crystal	symmetry	theory	result
Ca2LaZn2Ga2	R-3m	r2SCAN	magnitude of the La quadrupole coupling constant 7.05 MHz; highest ν_NQR(La) 1.51 MHz; main component V_zz of the EFG tensor at Zn 8.30 ×10²¹ V/m²; Zn-site field-gradient asymmetry parameter 0.00; magnitude of the Zn quadrupole coupling constant 24.5 MHz; highest ν_NQR(Zn) 7.34 MHz
Fe4NiGe2	R-3m	r2SCAN	magnitude of the Ge quadrupole coupling constant 20.6 MHz; highest ν_NQR(Ge) 3.43 MHz
SrRu2Ge2B	P4/mmm	r2SCAN	magnitude of the Ru quadrupole coupling constant 58.0 MHz; highest ν_NQR(Ru) 17.1 MHz; main component V_zz of the EFG tensor at Ge 4.99 ×10²¹ V/m²; Ge-site field-gradient asymmetry parameter 0.00; magnitude of the Ge quadrupole coupling constant 23.6 MHz; highest ν_NQR(Ge) 3.94 MHz
Ni(N2H4)3(NO3)2	P-3c1	r2SCAN+rVV10	magnitude of the O quadrupole coupling constant 13.3 MHz; highest ν_NQR(O) 3.61 MHz
LaCuTeS	R-3m	r2SCAN+rVV10	magnitude of the Cu quadrupole coupling constant 1.13 MHz; highest ν_NQR(Cu) 0.565 MHz; main component V_zz of the EFG tensor at Te -10.8 ×10²¹ V/m²; Te-site field-gradient asymmetry parameter 0.00; main component V_zz of the EFG tensor at S 0.00 ×10²¹ V/m²
Ba2Au2In	P4/mbm	r2SCAN	magnitude of the In quadrupole coupling constant 35.6 MHz; highest ν_NQR(In) 5.93 MHz
K3Ba3IrO8	R-3m	r2SCAN	magnitude of the Ba quadrupole coupling constant 158 MHz; highest ν_NQR(Ba) 82.2 MHz
Li2Ti2Pt2GaAl	P-4m2	r2SCAN	magnitude of the Ga quadrupole coupling constant 1.32 MHz; highest ν_NQR(Ga) 0.662 MHz; main component V_zz of the EFG tensor at Al -0.096 ×10²¹ V/m²; Al-site field-gradient asymmetry parameter 0.00; magnitude of the Al quadrupole coupling constant 0.339 MHz; highest ν_NQR(Al) 0.102 MHz
VW2Al	Ama2	r2SCAN	magnitude of the Al quadrupole coupling constant 1.75 MHz; highest ν_NQR(Al) 0.470 MHz
EuMgH4	Cmc21	r2SCAN	magnitude of the Mg quadrupole coupling constant 4.37 MHz; highest ν_NQR(Mg) 1.22 MHz
ZrPdCuSi2	I-4m2	r2SCAN	magnitude of the Pd quadrupole coupling constant 14.4 MHz; highest ν_NQR(Pd) 4.31 MHz; main component V_zz of the EFG tensor at Cu 1.36 ×10²¹ V/m²; Cu-site field-gradient asymmetry parameter 0.00; magnitude of the Cu quadrupole coupling constant 7.22 MHz; highest ν_NQR(Cu) 3.61 MHz
La5Cu2Bi	I4/mcm	r2SCAN	magnitude of the Bi quadrupole coupling constant 214 MHz; highest ν_NQR(Bi) 35.7 MHz
TiPd14In	P4/mmm	r2SCAN	magnitude of the In quadrupole coupling constant 10.2 MHz; highest ν_NQR(In) 1.69 MHz
DyPd2Ge2	I4/mmm	r2SCAN	magnitude of the Ge quadrupole coupling constant 20.3 MHz; highest ν_NQR(Ge) 3.38 MHz
La6CoAu2N	P21/c	r2SCAN	magnitude of the N quadrupole coupling constant 0.148 MHz; highest ν_NQR(N) 0.125 MHz
Sc4AuGeO	Cmcm	r2SCAN	magnitude of the O quadrupole coupling constant 2.12 MHz; highest ν_NQR(O) 0.636 MHz